Computed values

An O atom (bonded to 4 Zn; 3.21 Å from the defect) at an O vacancy holding one H (charge -1; as H on metal; the missing O was bonded to 4 Zn; nearest metals Zn at 1.8 Å, Zn at 1.8 Å, Zn at 2.2 Å, Zn at 2.7 Å and Zn at 3.3 Å) in amorphous Ga-Zn oxide (Ga:Zn = 1:5) was studied in LAK on r2SCAN geometries (remark: such values missed their lab check; a learned potential made the glass; metals trap two of the electrons, and in HSE06 such forms are almost never as stable as charge +1), where its quadrupole coupling C_Q of ¹⁷O equals -1.89 MHz.